Calculated properties

- gas-phase formation of SiClI(CH3)2 and CH4 from SiCl(CH3)3 and HI by protonolysis: PW6B95-D3(BJ)//ωB97X-D3(BJ) reaction enthalpy at 298 K -85.9 kJ/mol
- the gas-phase silylation Cu(iPr-amd) + SiH2Cl2 → Cu(SiHCl2) + HiPr-amd, HiPr-amd: N,N'-diisopropylacetamidine, iPr-amd: N,N'-diisopropylacetamidinate: ωB97M-V//ωB97X-D3(BJ) (remark: not checked against measurements) reaction enthalpy at 298 K -11.3 kJ/mol, Gibbs energy of reaction at 100 °C and 1 bar -20.4 kJ/mol, Gibbs energy of reaction at 200 °C and 1 bar -23.0 kJ/mol, Gibbs energy of reaction at 300 °C and 1 bar -25.6 kJ/mol, Gibbs energy of reaction at 400 °C and 1 bar -28.2 kJ/mol
- the gas-phase silylation Ga(CH3)3 + Si2Cl6 → Ga(SiCl3)(CH3)2 + SiCl3CH3: CCSD(T)//ωB97X-D3(BJ) (remark: not checked against measurements) reaction enthalpy at 298 K -55.1 kJ/mol
- gas-phase protolysis SiH3N(CH3)2 + CH3CH(CH3)OH → SiH2(N(CH3)2)(OCH(CH3)2) + H2: CCSD(T)//ωB97X-D3(BJ) reaction enthalpy at 298 K -107.9 kJ/mol
- gas-phase ligand exchange W((CH3)3CN)2(N(CH3)2)2 + BH3 → WH((CH3)3CN)2(N(CH3)2) + BH2N(CH3)2: ωB97M-V//ωB97X-D3(BJ) (remark: not checked against measurements) reaction enthalpy at 298 K -108.7 kJ/mol, Gibbs energy of reaction at 100 °C and 1 bar -114.9 kJ/mol, Gibbs energy of reaction at 200 °C and 1 bar -117.5 kJ/mol, Gibbs energy of reaction at 300 °C and 1 bar -120.1 kJ/mol, Gibbs energy of reaction at 400 °C and 1 bar -122.8 kJ/mol
- the gas-phase protolysis Sb(N(CH3)2)3 + HCOOH → Sb(N(CH3)2)2(HCOO) + HN(CH3)2: PW6B95-D3(BJ)//ωB97X-D3(BJ) reaction enthalpy at 298 K -52.9 kJ/mol
- gas-phase oxidative addition NbHCp2 + HCl → NbH2Cp2Cl: r2SCAN-D4//ωB97X-D3(BJ) (remark: the same calculation in ωB97M-V missed its lab check on transition metals' reaction enthalpies; the path may end in a higher isomer of the product) reaction enthalpy at 298 K -162.4 kJ/mol
- gas-phase protolysis Rh(EtCp)(chd) + HI → Rh(chd)I + EtCpH, EtCpH: 1-ethylcyclopentadiene, chd: 1,3-cyclohexadiene: PW6B95-D3(BJ)//ωB97X-D3(BJ) (remark: the same calculation in ωB97M-V missed its lab check on transition metals' reaction enthalpies) reaction enthalpy at 298 K 57.8 kJ/mol
- the gas-phase abstraction SiH(N(CH3)2)3 + NH2 → SiH(N(CH2)(CH3))(N(CH3)2)2 + NH3: PW6B95-D3(BJ)//ωB97X-D3(BJ) reaction enthalpy at 298 K -70.8 kJ/mol
- gas-phase ligand exchange PtH2(CH3)Cp + AlH3 → PtH3Cp + AlH2(CH3): CCSD(T)//ωB97X-D3(BJ) (remark: not checked against measurements) reaction enthalpy at 298 K -67.8 kJ/mol
- gas-phase reaction Hf(CH3O)(MeCp)2(CH3) + cyclo[OSiH2OSiH2OSiH2] → Hf(OSiH2OSiH2OSiH2(cyclo[C(CH3)CHCHCHCH]))(CH3O)(MeCp)(CH3), second reactant: a molecular model of a siloxane ring of three Si; surface modeled: silica: PBE0-D3(BJ)//ωB97X-D3(BJ) (remark: not checked against measurements) reaction enthalpy at 298 K 32.3 kJ/mol
- gas-phase abstraction Ir(EtCp)(CO)2 + H → Ir(cyclo[C(CHCH3)CHCHCHCH])(CO)2 + H2: PBE0-D3(BJ)//ωB97X-D3(BJ) (remark: the same calculation in ωB97M-V missed its lab check on transition metals' reaction enthalpies) reaction enthalpy at 298 K -61.8 kJ/mol
- gas-phase ligand-exchange reaction SiHCl2CH2CH3 + Zn(C2H5)2 → SiHCl(CH2CH3)2 + Zn(C2H5)Cl: CCSD(T)//ωB97X-D3(BJ) (remark: not checked against measurements) reaction enthalpy at 298 K -71.2 kJ/mol
- gas-phase oxidative addition IrCp + H2O → IrHCp(OH): r2SCAN-D4//ωB97X-D3(BJ) (remark: the same calculation in ωB97M-V missed its lab check on transition metals' reaction enthalpies; strong spin-orbit coupling is left out) reaction enthalpy at 298 K -284.3 kJ/mol
- gas-phase formation of Sn(CH3)3(PH2) and CH4 from Sn(CH3)4 and PH3 by protonolysis: PW6B95-D3(BJ)//ωB97X-D3(BJ) reaction enthalpy at 298 K -63.1 kJ/mol
- V(N(CH3)2)4 + OH → V(CH3NCH2)(N(CH3)2)3 + H2O (gas-phase abstraction): PBE0-D3(BJ)//ωB97X-D3(BJ) (remark: the same calculation in ωB97M-V missed its lab check on transition metals' reaction enthalpies; a ground state's spin is unsure) reaction enthalpy at 298 K -139.4 kJ/mol